formula & symmetry & case & functional & electron effective mass [electron masses] \\
\hline
Ga2AlSbAs2 & Cm & +2% biaxial strain in the (001) plane, other dimensions held & DFT-LDA & 0.03 \\